DFT results

Task: estimate the DFT-r2SCAN result for an O atom (bonded to 2 In and 1 Ga; 3.79 Å from the defect) at an O vacancy holding two H (charge +2; as one H on metal and a hydroxyl; the missing O was bonded to 3 In; nearest metals In at 2.0 Å, In at 2.1 Å, In at 2.3 Å, Zn at 3.1 Å and In at 3.2 Å) in InGaZnO4 in the amorphous phase (remark: not checked against measurements; a learned potential made the glass; without the cell's charged background, about 0.2 eV higher per unit of positive charge; with the core hole its sign may differ).
Answer: O 1s binding energy shift in the initial-state approximation, relative to the O mean in the pristine film -0.36 eV and ΔEB(O 1s, initial state) with respect to the same site in the defect-free cell 0.03 eV